Calculated properties

IrCo₅Ni₄ (P3m1, No. 156); LDA; density of electronic states g(E) within roughly 0.4 eV on either side of the Fermi level: 1.185 states/eV per atom; spin polarisation near the Fermi level: -48.86 %; maximum spin magnetic moment on a single atom: 1.744 μB
CsTeSe₃ (P2₁/c, No. 14), (001) surface, 13.1 Å thick layer; HISS; calculated energy band gap: 1.58 eV
Sb₁₆Te₅Se (P2/m, No. 10); r2SCAN+rVV10; average volume per atom: 31.4 Å³/atom
Sc₄TiIn₅ (P4/mmm, No. 123), (110) surface, 8.8 Å thick layer; PBEsol; surface energy: 1.16 J/m2
Nb2VC2, (001) film, about 11 Å thick (on the ordered crystal's own axes); PBEsol; density of electronic states g(E) within roughly 0.2 eV on either side of the Fermi level: 0.672 states/eV per atom
LaCoAl (P2₁/c, No. 14), (001) surface, 10.1 Å thick layer; HSE12; density of electronic states g(E) within roughly 0.2 eV on either side of the Fermi level: 0.357 states/eV per atom
HfZrSbAs (P6̄m2, No. 187), neutral Sb-on-Zr antisite, 32-atom supercell; r2SCAN; density of electronic states g(E) within roughly 0.4 eV on either side of the Fermi level: 0.330 states/eV per atom
La2Pd4AgSb3 (C222), Bi substituting for Sb (5-fold site), 1 in 9; HISS; density of electronic states g(E) within roughly 0.4 eV on either side of the Fermi level: 0.270 states/eV per atom